Computed values

Q: What does DFT-r2SCAN give for a vanadium atom occupying a Mo lattice site in MoSi2 [I4/mmm, tetragonal] (remark: not checked against measurements)?
A: The formation energy relative to the most stable V site in the extreme Mo-rich limit, where a native defect has zero formation energy is 1.86 eV, the formation energy relative to the most stable V site in the extreme Si-rich limit, where a native defect has zero formation energy is 0.00 eV and the E_f − E_f,min for V sites at mid-range chemical potentials is 0.00 eV.